Calculated properties

At the r²SCAN level, rhombohedral Ca2AuO2Br (space group R-3m, No. 166) (biaxially strained by -1.5% in the (0001) plane) shows a strain energy E_s of 3.657 meV atom⁻¹ and an average in-plane stress (tensile positive) of -2.010 GPa.

At the RPA@r²SCAN level, monoclinic Ti2H (space group C2/m, No. 12) shows a formation energy from the elements of -0.2 eV/atom.

According to HSE06+BSE, orthorhombic MgCuZn2O4 (space group Pmm2, No. 25) has a binding energy of the first direct exciton of 2.308 eV and an energy of the lowest optically active exciton of 2.339 eV.

At the HSE level, MgCd2ZnSe4 (space group R3m) (remark: without LO-TO splitting) shows a highest Γ-point phonon frequency of 304 cm^-1.

At the PET-OMAD-S (machine-learned potential) level, monoclinic MgAg2SiSe2S2 (space group Pc, No. 7) shows a formation energy from the elements of -0.6 eV/atom.

According to HSE, rhombohedral GaIn6P2As5 (space group R3m, No. 160) has a theoretical direct band gap of 0.545 eV.

According to HSE06+D3(BJ), monoclinic ordered In0.5Ga0.5Se0.75Te0.25 (space group Cm, No. 8) has a theoretical bandgap of 1.2 eV.

According to r²SCAN, In2Ga4NP4As (space group P1) (-0.5% biaxial strain in the (100) plane) (remark: without LO-TO splitting) has a highest Γ-point phonon frequency of 548 cm^-1.

According to LDA, tetragonal Rb2SeO2F4 (space group I4/mmm, No. 139) (remark: doubtful) has a hole effective mass (harmonic mean over directions) of 3.869 m_0.

According to GGA-PBEsol, cubic ordered Mg0.75Zn0.25Se (space group P-43m, No. 215) has an average electronic part of the relative permittivity of 5.295, an average κ_L at room temperature of 12.20 W m⁻¹ K⁻¹, an isotropic average of the lattice thermal conductivity tensor at room temperature in the absence of isotopic disorder of 12.80 W m⁻¹ K⁻¹, a n_∞ (orientational average) of 2.301 and a refractive index difference n_e − n_o of 0.000.

According to GGA-PBEsol, monoclinic ordered MgAl0.5Ga1.5O4 (space group Cm, No. 8) has a v_t (polycrystal) of 4.237 km/s and a Debye temperature from elastic wave velocities of 671.0 K.

At the WC level, trigonal Pb2SrS3 (space group P-3m1, No. 164) (at the lattice parameters of Ba2SrS3) shows a theoretical direct band gap of 1.236 eV.

According to GFN1-xTB (tight binding), trigonal Sn5Si2C (space group P3m1, No. 156) has a V/N of 25 Å³/atom.

According to rVV10, monoclinic ordered TiPtS1.5Se2.5 (space group Pm, No. 6) (+1.5% uniaxial strain parallel to [001]) (remark: without LO-TO splitting) has a highest Γ-point phonon frequency of 312 cm^-1.

At the HSE level, SrCuO6I (space group P312) (-0.75% uniaxial strain along [1-100]) (remark: doubtful: two programs disagree under PBEsol) shows a net spin moment of 0.2 μB/atom.

According to rSCAN, orthorhombic SiSSe (space group I212121, No. 24) has a theoretical bandgap of 2.9 eV.

According to GGA-PBEsol, cubic ScPdPtSn (space group F-43m, No. 216) has an electronic DOS in a window of about ±0.2 eV centered on the Fermi energy of 0.475 states/eV per atom, a mean Fermi velocity ⟨v_F⟩ of 5.517 10⁵ m/s, a G_VRH of 28.03 GPa, an isotropic Young's modulus in the Voigt–Reuss–Hill (VRH) scheme of 79.27 GPa, an elastic modulus C11 of 161.7 GPa and an elastic modulus C12 of 149.0 GPa.

According to GGA-PBEsol, cubic CsRbNaAlH6 (space group F-43m, No. 216) (remark: without LO-TO splitting) has a highest Γ-point phonon frequency of 1443 cm^-1.

At the LAK level, Cu2Se (space group Pn-3m) shows a theoretical bandgap of 1.9 eV. As measured, Cu2Se (phase not stated) has a band gap of 1.2 eV (possibly direct).

According to AM05, cubic Sr2LuPO6 (space group Fm-3m, No. 225) has a V/N of 12 Å³/atom.

According to PBEsol+SOC, cubic BaSrRhNiO6 (space group F-43m, No. 216) (remark: doubtful: the run may have ended in a false, metastable or unconverged electronic or spin state) has an electronic DOS in a window of about ±0.2 eV centered on the Fermi energy of 1.103 states/eV per atom, a max. atomic spin moment m_s of 0.502 μ_B and a magnitude of the largest atomic orbital magnetic moment of 0.060 μ_B.

According to PBEsol+D3(BJ), rhombohedral Sb4Se3 (space group R-3m, No. 166) (remark: doubtful: it includes the strain energy of another functional's geometry) has a formation energy from the elements of -0.1 eV/atom.

According to HSE, cubic InSnBi (space group F-43m, No. 216) (at the lattice parameters of AgSnBi) has a theoretical bandgap of 0.0 eV.

At the PET-OMat-S (machine-learned potential) level, tetragonal MgCeSn (space group I4/mmm, No. 139) (remark: without LO-TO splitting) shows a highest Γ-point phonon frequency of 215 cm^-1.